Calculated properties

When the N-terminated rock-salt TaN(111) / CsCl-type NiAl(110) junction (stack given from the bottom upwards, 11:8 matched surface cells, coherency strain up to 1.8%, azimuthal misorientation 8° between successive crystals' close-packed rows) is calculated with r²SCAN (remark: an idealized interface; a layer is distorted or partly rebuilt), the net QTAIM charge per unit area of the lower TaN is 1.8 e/nm² and the net Bader charge per unit area on the top NiAl is -1.8 e/nm².